Computed values

## monoclinic InAlN2 [No. 8], Zn_Al defect (site 2 of 3), 1 in 8
r²SCAN results
substitution energy E_sub: 4.3 eV